DFT results

O interstitial near the amorphous HfO2/monolayer MoS2 interface, 0.4 Å into the monolayer MoS2 from interface 1, bonded to 3 Hf at charge +1, bonded to 3 Hf at charge -2 by HSE06+D3(BJ) (remark: one site in one model; one charge is only metastable; the glass itself may hold the carrier; includes a wider rearrangement of the stack; the defect moves or rebonds away from this site; not converged with the cell's size; its depth differs with its charge; this method missed its lab check; includes rebonding) → vertical charge transition level (+1 → 0, at the charge-+1 geometry) above the valence band edge of monolayer MoS2 2.13 eV, Franck-Condon relaxation energy in charge state 0 after the vertical transition from +1 2.73 eV, mass-weighted atomic displacement on charge capture or emission, ΔQ (+1/0) 29.0 amu^½ Å